First-principles data

Q: What does r2SCAN molecular dynamics give for the recoil ejection of Cl from the surface of Si(110), with one H on each top Si atom, then modified (added HCl: 2.4 per nm²) (kick along the outward normal to the Cl atom, which has 1 Cl-Si bond to the surface and lies 1.01 Å below the highest atom, 1.25 nm² cell at 0 K, one trajectory after a recoil of 9.322 eV)?
A: The rise of the Cl (at 61.87 fs) is 3.57 Å, the rise of the Cl (at 74.31 fs) is 4.04 Å, the rise of the Cl (at 89.17 fs) is 4.53 Å, the rise of the Cl (at 106.77 fs) is 5.03 Å and the rise of the Cl (at 126.57 fs) is 5.55 Å.